DFT results

With r²SCAN, we obtain for orthorhombic AuSc$_3$ (Pnma) a N(E$_F$) of 0.25 per eV per atom.

With r²SCAN, we obtain for tetragonal Sn$_8$Sr (I4/mmm) a N(E$_F$) of 0.56 per eV per atom.